First-principles data

Compound, Space group, System, Theory, Remark, Substitutional energy [eV]
Ga2AlSb3, P31m, "Pb substituting for Al, 1 in 6", DFT (LDA), doubtful: it includes the strain energy of another functional's geometry, 1.14
Na4GeO4, P-1, "sulfur incorporated on the oxygen sublattice (S_O) (site 2 of 4), 1 out of 16", MS-PBEl, doubtful: it includes the strain energy of another functional's geometry, 2.06
NiMo3, Pm-3n, "lead incorporated on the molybdenum sublattice (Pb_Mo), 1 out of 24", DFT (LDA), doubtful: it includes the strain energy of another functional's geometry, 2.10
Cu5AgPd2, I4/mmm, "gold incorporated on the copper sublattice (Au_Cu) (next to 2 Ag, 6 Cu and 4 Pd), 1 out of 20", hybrid DFT (HSE06), doubtful: it includes the strain energy of another functional's geometry, 0.02
Nb5Si3, Fmmm, "tantalum incorporated on the niobium sublattice (Ta_Nb) (11-fold site), 1 out of 20", PET-OMAD-S (machine-learned potential), -, 0.08
SnGe3, Cm, "In substituting for Ge (site 10 of 12), 1 in 36", DFT-PBEsol, -, 0.27
SnHgAg2S2Se2, C2, "chlorine incorporated on the selenium sublattice (Cl_Se), 1 out of 8", r2SCAN+rVV10, doubtful: it includes the strain energy of another functional's geometry, -0.03
Sn2Te3, R-3m, "bromine incorporated on the tellurium sublattice (Br_Te) (3-fold site), 1 out of 21", rVV10, -, -1.11
ordered InP0.5As0.5, Cm, "magnesium incorporated on the indium sublattice (Mg_In) (site 1 of 8), 1 out of 16", BLYP, doubtful: it includes the strain energy of another functional's geometry, -0.28
Mg2Ge3O8, P63mc, "copper incorporated on the magnesium sublattice (Cu_Mg) (4-fold site), 1 out of 4", SevenNet-l3i5 (machine-learned potential), -, 5.07
Al3Rh, P63/mmc, "silicon incorporated on the aluminum sublattice (Si_Al) (3-fold site), 1 out of 24", DFT (r2SCAN), -, 0.98
Ga4Ca, I4/mmm, "strontium incorporated on the calcium sublattice (Sr_Ca), 1 out of 9", DFT-PBEsol, -, -0.25
ordered Zr3In0.5Al0.5, P4/mmm, "zinc incorporated on the indium sublattice (Zn_In), 1 out of 4", MACE-MPA-0 (machine-learned potential), -, 0.52
Cu3Au-type Ir3Ta, -, "silver incorporated on the iridium sublattice (Ag_Ir), 1 out of 24", hybrid DFT (HSE06), doubtful: it includes the strain energy of another functional's geometry, 2.71
InGaSn2, P4/mmm, "Zn substituting for Ga, 1 in 8", DFT-PBEsol, "doubtful: the k-mesh, or the interpolation on it, may be too coarse", 0.70
spinel Mg2GeO4, -, "indium incorporated on the germanium sublattice (In_Ge), 1 out of 8", MACE-MPA-0+D3(BJ) (machine-learned potential), -, 1.44
ordered Hf0.75Ti0.25C, C2/m, "tantalum incorporated on the titanium sublattice (Ta_Ti), 1 out of 6", DFT (r2SCAN), -, -0.14
Hf2SnGeO8, Cmm2, "Ga substituting for Sn, 1 in 4", DFT (r2SCAN), -, 1.60
delta-WN, -, "cobalt incorporated on the tungsten sublattice (Co_W), 1 out of 18", rev-vdW-DF2, doubtful: it includes the strain energy of another functional's geometry, -0.99
GaTi7N2, Fm-3m, "phosphorus incorporated on the nitrogen sublattice (P_N), 1 out of 8", DFT (LDA), doubtful: it includes the strain energy of another functional's geometry, 4.56
Mo3Ta, P4/mmm, "vanadium incorporated on the molybdenum sublattice (site 1 of 4), 1 out of 24", DFT-PBEsol, -, 0.27
Sc3Te2S2, P-1, "Se substituting for S, 1 in 10", DFT (r2SCAN), -, 0.45
IrBaO3, C2/c, "calcium incorporated on the barium sublattice (Ca_Ba) (10-fold site), 1 out of 6", DFT-PBEsol, -, 0.24
ordered Cd0.75Hg0.25Se, Pmn21, "arsenic incorporated on the selenium sublattice (As_Se) (site 1 of 3), 1 out of 16", r2SCAN+D3(BJ), doubtful: it includes the strain energy of another functional's geometry, 2.06